First-principles data

Q: What does mBEEF give for InGa4P3As2 (space group I-4m2)?
A: The formation energy per atom is -0.40 eV/atom.

Q: What does SG4 give for the niobium titanium carbide NbTiC2 (space group Pmmn)?
A: The formation energy per atom is -0.81 eV/atom.

Task: estimate the rSCAN result for SrMg2PAs (space group P3m1) (remark: doubtful: it includes the strain energy of another functional's geometry).
Answer: formation energy per atom -1.15 eV/atom

Q: What does hybrid DFT (HSE06) give for the indium titanium aluminum antimonide In3TiAl2Sb6 (space group Pmm2)?
A: The formation energy per atom is -0.20 eV/atom.

Q: What does DFT (r2SCAN) give for RhCu intermetallic (space group R-3m)?
A: The formation energy per atom is 0.07 eV/atom.

Task: estimate the SevenNet-0 (machine-learned potential) result for the potassium gold sulfide KAuS2 (space group P4/mbm).
Answer: formation energy per atom -0.58 eV/atom

Q: What does DFT (r2SCAN) give for Ta3Ga (space group Pm-3n)?
A: The formation energy per atom is -0.12 eV/atom.

Q: What does DFT-LDA give for CuC4N3 (space group Ima2) (remark: doubtful: it includes the strain energy of another functional's geometry)?
A: The formation energy per atom is 0.40 eV/atom.

Task: estimate the PET-OMat-S (machine-learned potential) result for Ti3NbNi2 intermetallic (space group P4/mmm).
Answer: formation energy per atom -0.23 eV/atom

Q: What does DFT (r2SCAN) give for PdAu2In (space group P4/mmm)?
A: The formation energy per atom is -0.31 eV/atom.

Task: estimate the hybrid DFT (HSE06) result for the lanthanum yttrium rhodium carbide LaY2Rh3C6 (space group C2).
Answer: formation energy per atom -0.48 eV/atom

Task: estimate the DFT (r2SCAN) result for Sc2BaS2Se2 (space group Cccm).
Answer: formation energy per atom -2.06 eV/atom

Q: What does PET-OMat-S (machine-learned potential) give for the copper indium manganese selenide Cu2InMnSe4 (space group I-42m)?
A: The formation energy per atom is -0.38 eV/atom.

Experimentally, Na2TeO4 (phase not stated) has a formation enthalpy of -313 kcal/mol (298 K).
Q: What does r²SCAN+D3(BJ)-ATM give for sodium tellurate(VI) (space group I-42m)?
A: The formation energy per atom is -1.44 eV/atom.

Task: estimate the DFT (PBEsol) result for ordered Mg0.5Zn0.5S (space group P-4m2).
Answer: formation energy per atom -1.11 eV/atom

Q: What does PET-OMat-S (machine-learned potential) give for the cadmium lead telluride CdPb4Te5 (space group I4/mmm)?
A: The formation energy per atom is -0.37 eV/atom.